With DFT (r2SCAN), we obtain for a neutral cadmium-site vacancy (V_{Cd}) in CdPbSeTe (space group R3m) (28-atom cell) a mean outward shift of the defect site's first shell of neighbours of 0.126 Å and a largest shift of a host atom of 0.226 Å. With DFT (PBE), we obtain for neutral antisite tin on the cobalt sublattice (Sn_{Co}) in quaternary Heusler CoMnNiSn (space group F-43m) (32-atom cell) a mean outward shift of the defect site's first shell of neighbours of 0.147 Å and a largest shift of a host atom of 0.186 Å. Calculations on a neutral N vacancy (site 1 of 6) in In2GaN3 (space group P3m1) (36-atom cell) with DFT (PBE) yield a mean outward shift of the defect site's first shell of neighbours of -0.071 Å and a largest shift of a host atom of 0.126 Å. With DFT (PBEsol), we obtain for a neutral indium-site vacancy (V_{In}) (site 2 of 2) in ordered In0.5Ga0.5As (space group P-4m2) (24-atom cell) a mean outward shift of the defect site's first shell of neighbours of -0.389 Å and a largest shift of a host atom of 0.477 Å. With DFT (PBEsol), we obtain for a neutral scandium-site vacancy (V_{Sc}) (site 1 of 2) in O6PbSc2Sn (space group R3) (30-atom cell) a mean outward shift of the defect site's first shell of neighbours of 0.249 Å and a largest shift of a host atom of 0.475 Å. With DFT (PBE), we obtain for neutral antisite titanium on the strontium sublattice (Ti_{Sr}) in cubic STO (40-atom cell) a mean outward shift of the defect site's first shell of neighbours of -0.049 Å and a largest shift of a host atom of 0.049 Å. With DFT (PBEsol), we obtain for neutral antisite aluminum on the scandium sublattice (Al_{Sc}) in ordered Sc0.25Al0.75N (space group Pm-3m) (32-atom cell) a mean outward shift of the defect site's first shell of neighbours of -0.078 Å and a largest shift of a host atom of 0.078 Å. With DFT (PBE), we obtain for a neutral sulfur-site vacancy (V_{S}) in rock-salt scandium monosulfide (space group Fm-3m) (32-atom cell) a mean outward shift of the defect site's first shell of neighbours of 0.058 Å and a largest shift of a host atom of 0.058 Å.